At the PBEsol on HSE06 geometries level, germanium incorporated on the lanthanum sublattice in A-type lanthana (charge -2, spin 1/2, about C1 symmetry, nucleus: La with 7 O at 2.34 to 2.81 Å, 3.89 Å from the atom with the most spin) (remark: this charge is never the stable one; the isotropic part lacks core polarization) shows an A_iso(¹³⁹La) of 18.1 MHz and an anisotropic ¹³⁹La hyperfine coupling constant b (A∥ = a + 2b) of 2.01 MHz.